Calculated properties

1. Zr3RuCu2 (P4/mmm): r²SCAN imaginary dielectric function ε2 (interband only) at 0.5 eV 74, imaginary dielectric function ε2 (interband only) at 0.75 eV 47, imaginary dielectric function ε2 (interband only) at 1 eV 33, imaginary dielectric function ε2 (interband only) at 1.25 eV 27, imaginary dielectric function ε2 (interband only) at 1.5 eV 27, imaginary dielectric function ε2 (interband only) at 2 eV 19
2. Pt9InGa2 (P4/mmm): r²SCAN Pt–Ga nearest-neighbor distance 2.74 Å, Pt–Pt nearest-neighbor distance 2.75 Å, Pt–In nearest-neighbor distance 2.79 Å